Calculated properties

crystal & space group & case & functional & remark & result \\
\hline
Hf5Fe4Ga & P4/mmm, no. 123 & - & HISS & doubtful & spin polarisation in the vicinity of the Fermi level 29.89 % \\
Cr3NbHf2N6 & P3m1, no. 156 & - & rMGGAC & - & density of states within about 0.4 eV of the Fermi energy 0.229 states/eV per atom; spin polarisation in the vicinity of the Fermi level -24.11 %; maximum site-projected spin moment 2.636 μ_B \\
HfZrPt12In2 & I4/mmm & +3% biaxial strain in the (110) plane & HSE & - & volume per atom 16.4 Å3/atom \\
Pb2Cd2SnSe5 & R-3m, no. 166 & R-3m order with 25% unlike pairs & r²SCAN & - & formation enthalpy -0.60 eV atom⁻¹ \\
Sr2SiCN4 & C2/m & -0.8% biaxial strain in the (001) plane & MACE-MPA-0 (machine-learned potential) & - & volume per atom 19.0 Å3/atom \\
Ti4V5 & I4/mmm, no. 139 & - & GGA-PBEsol & - & volume per atom 14.5 Å3/atom \\
ScRuC2 & P4/nmm, no. 129 & on the lattice of ScFeC2 & HSE & - & second-order elastic constant C33 514.4 GPa; second-order elastic constant C44 78.83 GPa; polycrystalline Poisson's ratio ν (Hill average) 0.335; isotropic aggregate V_P 8.250 km/s; transverse acoustic velocity v_T in polycrystalline form 4.106 km/s; elastic Debye temperature θ_D 624.4 K \\
Pu4As3P & Pm-3m, no. 221 & +0.5% biaxial strain in the (001) plane & GGA-PBEsol & - & volumetric mass density 10.84 g/cm3; avg. NN distance r_NN 2.858 Å; minimum first-shell coordination distance d_min of As 2.858 Å; maximum distance from As to its first-shell neighbors 2.874 Å; strain component in the direction normal to (001) -0.056 % \\
Ag2AlGaS2Te2 & C2, no. 5 & - & GGA-PBEsol & - & theoretical band gap 0.77 eV \\
CoCuAl2 & I4/mmm & - & PET-OMat-S (machine-learned potential) & - & formation enthalpy -0.39 eV atom⁻¹ \\
WPt3S8 & C2/m, no. 12 & - & rev-vdW-DF2 & - & volume per atom 18.7 Å3/atom \\
WTa5Ti2 & P-4m2 & - & MACE-MPA-0 (machine-learned potential) & - & second-order elastic constant C44 36.56 GPa; polycrystalline Poisson's ratio ν (Hill average) 0.353; isotropic aggregate V_P 4.111 km/s; transverse acoustic velocity v_T in polycrystalline form 1.960 km/s; elastic Debye temperature θ_D 250.6 K \\